Simulation summary

| formula | space group | case | functional | remark | calculated bandgap energy [eV] | experimental value |
|---|---|---|---|---|---|---|
| Fe2GeO5 | Pmc21 | - | HSE06 | - | 3.6 | - |
| CoTa2S6 | Pm | - | r2SCAN+rVV10 | without spin-orbit coupling | 0.1 | - |
| cementite-type Pd3Si | - | - | revTPSS | - | 0.0 | - |
| Zn2W3O8 | P213 | - | r2SCANh | - | 2.2 | - |
| Ca2SnS4 | Fdd2 | - | DD-r2SCANH with spin-orbit coupling | - | 2.3 | Ca2SnS4 (orthorhombic): band gap 2.32 eV |
| LiNi4O8 | F-43m | - | r2SCAN | - | 0.0 | - |
| dihydroxyaluminum sodium carbonate | Imma | - | HSE06 | - | 7.1 | - |
| Li4MnTe3 | P-3m1 | - | HSE06 | - | 2.5 | - |
| NaBi2SbO6 | P-1 | spin polarization neglected | r2SCAN+rVV10 | - | 3.3 | - |
| Th5CdAs2Se2 | R-3m | - | HSE06 | - | 0.0 | - |
| Fr3(TeO3)At | P3 | - | r2SCANh | - | 4.4 | - |
| CaNiScO4 | P2/c | - | HSE06 | - | 3.1 | - |
| Li3Mn4CuP4 | Pccm | - | HSE06 | - | 1.1 | - |
| Cs3Au3Bi2 | R-3m | start: r²SCAN | GW (G0W0@r2SCAN) | - | 1.9 | - |
| In4C | P2/c | - | r2SCAN | - | 0.0 | - |
| Na21CaZr12O35(NO2) | Cm | - | HSE06 | - | 4.1 | - |